Computed values

## Ru$_2$VZr (Fm$\bar{3}$m, no. 225)
TM results
DOS near E$_F$ (about ±0.2 eV): 1.110 states/eV per atom
average band velocity magnitude at E$_F$: 2.453 10⁵ m/s